Q: What does HSE06 + Boltzmann transport with a constant mean free path give for NiAs-type IrSn (relaxed using the r2SCAN functional) (remark: the same calculation in r2SCAN missed its lab check)?
A: The 295 K Hall concentration (unsigned, from the mean Hall coefficient) is 9.94 ×10²² cm⁻³ and the μ$_{H}$/λ at 295 K (mean free path λ in nm) is 0.552 cm²/Vs.

Task: estimate the LAK + Boltzmann transport with a constant mean free path result for SrZnSb2 [Pnma] (r2SCAN structure, axes b < c < a) (remark: the same calculation in r2SCAN missed its lab check; without dispersion, so weakly bound layers or chains may lie too far apart; its Fermi surface is small, so slight doping could change this greatly).
Answer: 295 K Hall concentration (unsigned, from the mean Hall coefficient) 0.0217 ×10²² cm⁻³ and μ$_{H}$/λ at 295 K (mean free path λ in nm) 7.85 cm²/Vs

Q: What does r²SCAN with spin–orbit coupling + Boltzmann transport with a constant mean free path give for BiPd2O4 [P-1] (r2SCAN structure, axes a < b < c) (remark: the same calculation in r2SCAN missed its lab check; it has a gap, or nearly one, in some functional, so may be no metal; so anisotropic that a polycrystal's value can lie far from the mean)?
A: The 295 K Hall concentration (unsigned, from the mean Hall coefficient) is 0.260 ×10²² cm⁻³ and the μ$_{H}$/λ at 295 K (mean free path λ in nm) is 3.71 cm²/Vs.

Q: What does r²SCAN with spin–orbit coupling + Boltzmann transport with a constant mean free path give for tetragonal Bi$_{2}$Pd$_{2}$Sr [P4/nmm, #129] (relaxed using the r2SCAN functional) (remark: the same calculation in r2SCAN missed its lab check; without dispersion, so weakly bound layers or chains may lie too far apart; so anisotropic that a polycrystal's value can lie far from the mean)?
A: The 295 K Hall concentration (unsigned, from the mean Hall coefficient) is 14.0 ×10²² cm⁻³ and the μ$_{H}$/λ at 295 K (mean free path λ in nm) is 0.201 cm²/Vs.

Q: What does PBEsol + Boltzmann transport with a constant mean free path give for cubic AuLi$_{2}$Sb [F$\bar{4}$3m, #216] (relaxed using the r2SCAN functional) (remark: the same calculation in r2SCAN missed its lab check; the lattice has imaginary phonons at 295 K in one or more functionals)?
A: The 295 K Hall concentration (unsigned, from the mean Hall coefficient) is 0.371 ×10²² cm⁻³ and the μ$_{H}$/λ at 295 K (mean free path λ in nm) is 2.91 cm²/Vs.

Task: estimate the LAK + Boltzmann transport with a constant mean free path result for C15 Al$_{2}$Sc (relaxed using the r2SCAN functional) (remark: the same calculation in r2SCAN missed its lab check).
Answer: 295 K Hall concentration (unsigned, from the mean Hall coefficient) 2.07 ×10²² cm⁻³ and μ$_{H}$/λ at 295 K (mean free path λ in nm) 2.18 cm²/Vs

Task: estimate the PBEsol + Boltzmann transport with a constant mean free path result for L12 Rh$_{3}$V (relaxed using the r2SCAN functional) (remark: the same calculation in r2SCAN missed its lab check).
Answer: 295 K Hall concentration (unsigned, from the mean Hall coefficient) 7.38 ×10²² cm⁻³ and μ$_{H}$/λ at 295 K (mean free path λ in nm) 0.926 cm²/Vs

Task: estimate the HSE06 + Boltzmann transport with a constant mean free path result for hexagonal BSi$_{2}$Ti$_{6}$ [P$\bar{6}$2m, #189] (relaxed using the r2SCAN functional) (remark: the same calculation in r2SCAN missed its lab check; so anisotropic that a polycrystal's value can lie far from the mean).
Answer: 295 K Hall concentration (unsigned, from the mean Hall coefficient) 1.19 ×10²² cm⁻³

Q: What does PBEsol + Boltzmann transport with a constant mean free path give for elemental barium-I (relaxed using the r2SCAN functional) (remark: the same calculation in r2SCAN missed its lab check; the structure isn't fully relaxed)?
A: The 295 K Hall concentration (unsigned, from the mean Hall coefficient) is 0.684 ×10²² cm⁻³ and the μ$_{H}$/λ at 295 K (mean free path λ in nm) is 3.35 cm²/Vs.

Q: What does HSE06 + Boltzmann transport with a constant mean free path give for tetragonal Cl$_{2}$Cu$_{4}$La$_{5}$O$_{4}$P$_{4}$ [I4/mmm, #139] (relaxed using the r2SCAN functional) (remark: the same calculation in r2SCAN missed its lab check; may not be converged; so anisotropic that a polycrystal's value can lie far from the mean; numerically unsure, as it hardly conducts in one direction)?
A: The 295 K Hall concentration (unsigned, from the mean Hall coefficient) is 0.0615 ×10²² cm⁻³.

Q: What does HSE06 + Boltzmann transport with a constant mean free path give for hexagonal Pt$_{2}$SnY [P6$_{3}$/mmc, #194] (relaxed using the r2SCAN functional) (remark: the same calculation in r2SCAN missed its lab check; so anisotropic that a polycrystal's value can lie far from the mean)?
A: The 295 K Hall concentration (unsigned, from the mean Hall coefficient) is 1.88 ×10²² cm⁻³ and the μ$_{H}$/λ at 295 K (mean free path λ in nm) is 2.23 cm²/Vs.

Task: estimate the PBEsol + Boltzmann transport with a constant mean free path result for cubic HfRh [Pm$\bar{3}$m, #221] (relaxed using the r2SCAN functional) (remark: the same calculation in r2SCAN missed its lab check; the lattice has imaginary phonons at 295 K in one or more functionals).
Answer: 295 K Hall concentration (unsigned, from the mean Hall coefficient) 6.91 ×10²² cm⁻³ and μ$_{H}$/λ at 295 K (mean free path λ in nm) 1.46 cm²/Vs

Task: estimate the PBEsol + Boltzmann transport with a constant mean free path result for orthorhombic Ga$_{3}$PdSr [Cmcm, #63] (r2SCAN-optimized geometry with lattice parameters c < a < b) (remark: the same calculation in r2SCAN missed its lab check).
Answer: 295 K Hall concentration (unsigned, from the mean Hall coefficient) 3.94 ×10²² cm⁻³ and μ$_{H}$/λ at 295 K (mean free path λ in nm) 0.778 cm²/Vs

Q: What does r²SCAN with spin–orbit coupling + Boltzmann transport with a constant mean free path give for SrAg2Si2 [I4/mmm] (r2SCAN structure) (remark: the same calculation in r2SCAN missed its lab check)?
A: The 295 K Hall concentration (unsigned, from the mean Hall coefficient) is 14.2 ×10²² cm⁻³ and the μ$_{H}$/λ at 295 K (mean free path λ in nm) is 0.285 cm²/Vs.

Task: estimate the LAK + Boltzmann transport with a constant mean free path result for Lu5Ir2 [C2/c] (r2SCAN structure, axes b < c < a) (remark: the same calculation in r2SCAN missed its lab check).
Answer: 295 K Hall concentration (unsigned, from the mean Hall coefficient) 0.928 ×10²² cm⁻³ and μ$_{H}$/λ at 295 K (mean free path λ in nm) 2.06 cm²/Vs

Q: What does r²SCAN + Boltzmann transport with a constant mean free path give for orthorhombic Al$_{4}$CoLa [Pmma, #51] (structure optimized with r2SCAN, axes chosen so that a > c > b) (remark: this method missed its lab check; the bands' parts of the mean Hall coefficient nearly cancel, so unequal scattering could change even its sign)?
A: The 295 K Hall concentration (unsigned, from the mean Hall coefficient) is 3.25 ×10²² cm⁻³ and the μ$_{H}$/λ at 295 K (mean free path λ in nm) is 0.307 cm²/Vs.